Simulation summary

* Ta4AsP7 in P1, triclinic: HISS formation energy referenced to the C2/m phases of TaP2 and TaAs2 7.052 meV/atom